As1 Mg1 Mn2 N1 (Cmcm); SevenNet-l3i5 (machine-learned potential); shear modulus (VRH average): 38.05 GPa; VRH Young's modulus: 102.0 GPa; Poisson's ratio (Hill): 0.341; polycrystalline longitudinal sound velocity: 5.285 km s⁻¹; S-wave velocity of the polycrystalline material: 2.596 km s⁻¹; θD from the mean sound velocity: 367.9 K
N3 Sc2 Y1 (Cmcm); PET-OMat-S (machine-learned potential); shear modulus (VRH average): 133.2 GPa; VRH Young's modulus: 317.9 GPa; Poisson's ratio (Hill): 0.194; polycrystalline longitudinal sound velocity: 8.523 km s⁻¹; S-wave velocity of the polycrystalline material: 5.252 km s⁻¹; θD from the mean sound velocity: 740.2 K
Hg1 N2 Sn1 (I4̄2d); optB88-vdW; shear modulus (VRH average): 40.39 GPa; VRH Young's modulus: 107.3 GPa; single-crystal elastic constant C11: 136.3 GPa; single-crystal elastic constant C12: 90.48 GPa; single-crystal elastic constant C13: 88.80 GPa; single-crystal elastic constant C33: 130.2 GPa
Ag2 Ba2 H2 Se1 Te1 (P4mm); PET-MAD-S 1.6+D3(BJ) (machine-learned potential); shear modulus (VRH average): 21.66 GPa; VRH Young's modulus: 54.80 GPa; single-crystal elastic constant C11: 86.98 GPa; single-crystal elastic constant C12: 19.56 GPa; single-crystal elastic constant C13: 29.78 GPa; single-crystal elastic constant C33: 39.20 GPa
Cu1 Ta3 (Pm3̄n); EAM (force field); shear modulus (VRH average): 35.45 GPa; VRH Young's modulus: 97.20 GPa; single-crystal elastic constant C11: 254.4 GPa; single-crystal elastic constant C12: 61.16 GPa; single-crystal elastic constant C44: 15.30 GPa; Poisson's ratio (Hill): 0.371
Ag2 In3 Sn1 (Fmm2); PET-OMat-S (machine-learned potential); shear modulus (VRH average): 15.69 GPa; VRH Young's modulus: 42.93 GPa; highest zone-center phonon frequency of the computed cell: 148.2 1/cm; ΔH_mix relative to AgIn₂ (I4/mcm) and AgSn₂ (I4/mcm): -17.04 meV/atom; Poisson's ratio (Hill): 0.368; polycrystalline longitudinal sound velocity: 3.073 km s⁻¹
As1 P1 Te3 (Cm); rVV10; shear modulus (VRH average): 17.66 GPa; VRH Young's modulus: 43.95 GPa; highest zone-center phonon frequency of the computed cell: 257.5 1/cm; ΔH_mix relative to As₂Te₃ (C2/m) and P₂Te₃ (C2/m): 5.305 meV/atom; Poisson's ratio (Hill): 0.244
C1 Hf3 N3 Zr1 (Pmm2); PET-OMAD-S (machine-learned potential); shear modulus (VRH average): 159.1 GPa; VRH Young's modulus: 393.3 GPa; Poisson's ratio (Hill): 0.236; polycrystalline longitudinal sound velocity: 6.171 km s⁻¹; S-wave velocity of the polycrystalline material: 3.627 km s⁻¹; θD from the mean sound velocity: 527.5 K